We ran HSE03 on CaZnSe2 [P3m1] and found that its theoretical band gap E_g is 2.19 eV.